First-principles data

Measurements on SnSb2Te4 (R-3m) find a formation enthalpy of -143.6 kJ/mol (298 K, EMF measurements). According to r²SCAN+rVV10, SnSb2Te4 (R-3m) (non-spin-polarized) has a ΔHf of -0.18 eV per atom. According to r2SCAN meta-GGA, face-centered cubic palladium has a ΔHf of 0.00 eV per atom. At the r2SCAN meta-GGA level, monoclinic barium iridate (C2/m) shows a ΔHf of -1.81 eV per atom. At the DFT (PBEsol) level, V6GeSi (Pm-3) shows a ΔHf of -0.45 eV per atom. According to r²SCAN+rVV10, GaCrTeO6 (P4_2nm) has a ΔHf of -1.86 eV per atom. According to r2SCAN meta-GGA, W2Al3Ge (P1) has a ΔHf of -0.09 eV per atom. According to r2SCAN meta-GGA, CuInSnS4 thiospinel (Imma) has a ΔHf of -0.60 eV per atom. According to r²SCAN+rVV10, CdZrBr6 (P-31c) has a ΔHf of -1.38 eV per atom. At the r²SCAN+rVV10 level, WMo3Sb4O4F36 (P1) shows a ΔHf of -2.56 eV per atom. At the r²SCAN+rVV10 level, Sm2O2Se (P-3m1) shows a ΔHf of -3.42 eV per atom. According to r2SCAN meta-GGA, Er3Pd4Al4 (Immm) has a ΔHf of -0.91 eV per atom. According to r2SCAN meta-GGA, Ba6Tb2Al4O15 (P2/c) has a ΔHf of -3.32 eV per atom. At the r²SCAN+rVV10 level, KGe3As3 (Pbam) shows a ΔHf of -0.26 eV per atom. At the r2SCAN meta-GGA level, Ho4Ga3Ge (Pmm2) shows a ΔHf of -0.83 eV per atom. At the r2SCAN meta-GGA level, Sc8Sb4Te3 (C2/m) shows a ΔHf of -1.05 eV per atom. At the r2SCAN meta-GGA level, Sc5MgGa3 (P6_3/mcm) shows a ΔHf of -0.54 eV per atom. At the r2SCAN meta-GGA level, BaAg5 (P6/mmm) shows a ΔHf of -0.16 eV per atom. According to r2SCAN meta-GGA, Dy4Te3S4 (C2/m) has a ΔHf of -1.99 eV per atom. At the HSE06+D3 level, HfSeS (P3m1) shows a ΔHf of -1.65 eV per atom. At the DFT (PBEsol) level, Sc2FeSi2 (C2/m) shows a ΔHf of -0.84 eV per atom. According to r2SCAN meta-GGA, L12 MnNi3 (Pm-3m) has a ΔHf of -0.20 eV per atom. At the r²SCAN+rVV10 level, germanium ditelluride (P-3m1) shows a ΔHf of 0.05 eV per atom. Experiment gives CaHfO3 (Pnma) a formation enthalpy of -433 kcal/mol (298 K). According to HSE06 hybrid DFT, CaHfO3 (I4/mcm) has a ΔHf of -3.40 eV per atom. According to r²SCANh, CaMg3Zn12Se16 (I-4m2) has a ΔHf of -1.06 eV per atom. At the r²SCAN+rVV10 level, GdFe5Si3 (P4/mmm) shows a ΔHf of -0.38 eV per atom. At the r2SCAN meta-GGA level, Pm15ScSe8O48 (P1) shows a ΔHf of -2.49 eV per atom. According to r2SCAN meta-GGA, calcium indium sulfide (Imma) has a ΔHf of -1.21 eV per atom. According to r²SCAN+rVV10, Cs3GaSe3 (P2_1/c) has a ΔHf of -1.31 eV per atom. At the r2SCAN meta-GGA level, Li2ZnSiS4 (I-4) shows a ΔHf of -1.18 eV per atom. At the r2SCAN meta-GGA level, Ba3Al2Si2 (Immm) shows a ΔHf of -0.46 eV per atom. At the r²SCAN+rVV10 level, DyRhBi (P-62m) shows a ΔHf of -0.87 eV per atom. At the r2SCAN meta-GGA level, ZrTi2N (Cmcm) (non-spin-polarized) shows a ΔHf of -1.01 eV per atom.